Simulation summary

HISS run on substitutional Ga on the Si site near the interface of SiO2 on the polar faces of GaN, N-face (000-1) GaN/a-SiO2 interface 2, site 5.7 Å into the SiO2, bonded to 4 O (remark: one site in one model; shallow levels aren't counted) finished: stable charge with the Fermi level at the VBM of GaN = 0.00 e, stable charge with the Fermi level at the CBM of GaN = -1 e
HSE run on nitrogen on the oxygen site near the Al2O3/GaN(0001) interface, 0.8 Å into amorphous Al2O3 from interface 1, Ga face (0001) of GaN against Al2O3, site bonded to 2 Al + 1 Ga (remark: one site in one model; shallow levels aren't counted) finished: stable charge with the Fermi level at the VBM of GaN = 1 e, stable charge with the Fermi level at the CBM of GaN = -1 e
HISS run on interstitial H atom near the interface of Al2SiO5 with GaN(0001), 2.3 Å from interface 2 into the amorphous Al2SiO5 layer, N-polar GaN(000-1) in contact with a-Al2SiO5, +1 charge state bonded to 2 O, -1 charge state bonded to 1 Al (remark: one site in one model; shallow levels aren't counted) finished: stable charge with the Fermi level at the VBM of GaN = 1 e, stable charge with the Fermi level at the CBM of GaN = -1 e
HSE run on C on Ga's site with added H near the interface of Si3N4 on the polar faces of GaN, Ga-face GaN(0001)/Si3N4, interface no. 1, 5.7 Å on the GaN side (remark: one site in one model; shallow levels aren't counted; the passivant doesn't stay bonded at the defect) finished: stable charge with the Fermi level at the VBM of GaN = 2 e, stable charge with the Fermi level at the CBM of GaN = 0.00 e